Computed values

With r2SCAN meta-GGA, we obtain for amorphous indium gallium zinc oxide with In:Ga:Zn = 2:2:1 (remark: a learned potential made the glass) a mean Bader charge on In of 1.95 e, a mean Bader charge on Ga of 1.95 e, a mean Bader charge on Zn of 1.32 e and a mean Bader charge on O of -1.30 e. Calculations on polar orthorhombic (Pca21) ZrO2 with In on 6.25% of the cation sites and compensating vacancies on 1.56% of the O sites (stress-free, one quasi-random Zr30In2O63 cell) with r²SCAN+rVV10 yield a mean Bader charge on In atoms of 2.00 e, a mean Bader charge on Zr atoms of 2.69 e and a mean Bader charge on O atoms of -1.34 e. With r²SCAN+rVV10, we obtain for indium-doped ZrO2 in the polar Pca2_1 phase, In on 6.25% of cation sites with compensating V_O on 1.56% of O sites ((001)-oriented film at +2% biaxial strain, single Zr30In2O63 special quasirandom structure) a mean Bader charge on In atoms of 1.99 e, a mean Bader charge on Zr atoms of 2.69 e and a mean Bader charge on O atoms of -1.34 e. With r²SCAN+rVV10, we obtain for In/Nb co-doped tetragonal HfO2 (P42/nmc) with 12.5% In and 12.5% Nb on the cation sites (zero external stress, random alloy modelled by one Hf24In4Nb4O64 SQS) (remark: the tetragonal cell is distorted, and is tetragonal only on average) a mean Bader charge on In atoms of 2.03 e, a mean Bader charge on Hf atoms of 2.74 e, a mean Bader charge on Nb atoms of 2.86 e and a mean Bader charge on O atoms of -1.33 e.